When Cs2 I6 O18 Sn1 (space group R-3) is calculated with r²SCAN, the shortest I–O bond length is 1.79 angstrom, the shortest Sn–O bond length is 2.05 angstrom and the shortest Cs–O bond length is 3.14 angstrom.
When TiTaW2 intermetallic (space group F-43m) is calculated with r²SCAN, the shortest Ta–W bond length is 2.77 angstrom, the shortest Ti–Ta bond length is 2.77 angstrom and the NN W–W separation is 2.77 angstrom.
When LaScRu intermetallic (space group P4/nmm) is calculated with r²SCAN, the shortest La–Ru bond length is 2.43 angstrom and the shortest Sc–Ru bond length is 2.79 angstrom.
When the lanthanum nickel gold nitride La2NiAuN (space group P4/mmm) is calculated with r²SCAN, the shortest Ni–N bond length is 1.85 angstrom, the shortest La–N bond length is 2.62 angstrom and the shortest La–Au bond length is 3.21 angstrom.
When 211 MAX phase vanadium aluminium carbide is calculated with r²SCAN, the shortest V–C bond length is 2.01 angstrom and the shortest V–Al bond length is 2.72 angstrom.
When the yttrium nickel silicide Y2Ni3Si (space group R-3m) is calculated with r²SCAN, the shortest Ni–Si bond length is 2.49 angstrom and the shortest Y–Ni bond length is 2.92 angstrom.
When Sc12Ni5Sn intermetallic (space group Immm) is calculated with r²SCAN, the NN Ni–Ni separation is 2.37 angstrom, the shortest Sc–Ni bond length is 2.46 angstrom and the shortest Sc–Sn bond length is 3.10 angstrom.
When the barium rhodium antimonide BaRhSb2 (space group Cmcm) is calculated with r2SCAN+rVV10, the shortest Rh–Sb bond length is 2.61 angstrom and the shortest Ba–Sb bond length is 3.58 angstrom.